Simulation summary

compound	symmetry	case	method	remark	ω_max(Γ) [cm^-1]
CsZnAs	P4/nmm	-	BEEF-vdW	without LO-TO splitting	191
NiAs-type IrSn	-	+1.5% biaxial strain in the (11-20) plane, other dimensions held	DFT-r2SCAN	without LO-TO splitting	162